DFT results

- Ti5Mo [#2]: PBEsol mean atomic volume 16.2 Å³ per atom
- GaAl3N2Sb2 [#35]: HISS mean atomic volume 18.7 Å³ per atom